{"formula": "ordered MnGa0.25Al0.75", "sg": "Pmmm, No. 47", "xc": "DFT-r2SCAN", "remark": "metallic, and in good metals electrons carry most of the heat", "bulk over shear modulus": 1.27, "longitudinal sound speed [km/s]": 6.04, "transverse sound speed [km/s]": 3.74, "mean sound speed [km/s]": 4.13, "Debye temperature [K]": 510, "minimum lattice thermal conductivity [W/(m K)]": 1.3}
{"formula": "BaAuSeF", "sg": "Cmme, No. 67", "xc": "DFT-r2SCAN", "bulk over shear modulus": 2.70, "longitudinal sound speed [km/s]": 3.12, "transverse sound speed [km/s]": 1.55, "mean sound speed [km/s]": 1.74, "Debye temperature [K]": 181, "minimum lattice thermal conductivity [W/(m K)]": 0.42}